DFT results

Q: What does r²SCAN give for Sc2RhGa8 in Cmmm?
A: The density of states N(E) averaged over approximately EF ± 0.4 eV is 0.306 states/eV per atom.

Q: What does r2SCAN+SOC give for LaZr7Si4 in C2 (intermediate pair configuration)?
A: The density of states N(E) averaged over approximately EF ± 0.4 eV is 0.628 states/eV per atom and the pair interaction energy E_int (negative values indicate attraction) is -0.199 eV.

Q: What does MS1 give for InGaAs2 in R-3m?
A: The density of states N(E) averaged over approximately EF ± 0.4 eV is 0.489 states/eV per atom.

Task: estimate the PBEsol+D3(BJ) result for selenium substituting for germanium in chalcopyrite MgGeP2 (Se doping level: 25%).
Answer: calculated widest band gap in the vicinity of the Fermi level 0.210 eV and calculated highest occupied to lowest unoccupied eigenvalue gap 0.210 eV
When undoped MgGeP2 (sphalerite, F-43m) is measured, the band gap is 2.0 eV.

Q: What does PBEsol give for Sr7In3O2 in P2/m?
A: The density of states N(E) averaged over approximately EF ± 0.4 eV is 0.485 states/eV per atom.

Task: estimate the r²SCAN result for a neutral sulfur-site vacancy (site 3 of 5) in Ti2Pt3S5Se5 in P3m1 (vs. pure elements, 45 atoms/cell) (remark: doubtful: it includes the strain energy of another functional's geometry).
Answer: E_f 1.88 eV

Task: estimate the PET-OMat-S (machine-learned potential) result for ordered BaSr0.25Ca0.75Bi in I-42m.
Answer: Hill shear modulus 12.46 GPa, Young's modulus (Voigt–Reuss–Hill average) 31.47 GPa, highest Γ-point phonon frequency of the simulation cell 171.7 cm^-1, formation energy referenced to the P4/nmm phases of BaCaBi and BaSrBi 3.052 meV atom⁻¹, polycrystalline Poisson's ratio ν (Hill average) 0.262 and isotropic aggregate VP 2.686 km/s

Task: estimate the HSE06 result for lead substituting for aluminum in NiAl2O4 in I4_1/amd (substituted fraction x = 1/8).
Answer: density of states N(E) averaged over approximately EF ± 0.4 eV 0.058 states/eV per atom, spin polarisation in the vicinity of the Fermi level -47.23 %, net magnetic moment of the simulation cell (spin only) 8.994 μ_B and maximum local spin moment 1.731 μ_B